Calculated properties

Experiment gives NbN (hexagonal) a formation enthalpy of -55.9 kcal/mol (298 K). At the GGA-PBE level, cubic NbN (niobium nitride) [#225] shows a formation energy of -0.99 eV per atom.